Simulation summary

| compound | space group | method | remark | ΔH_mix relative to Te2As2Se (R-3m) and Te2P2Se (R-3m) [meV/atom] |
|---|---|---|---|---|
| Te4AsP3Se2 | Cm | r2SCAN+D3(BJ) | doubtful: the cell and its end members may not have kept one structure | 3.229 |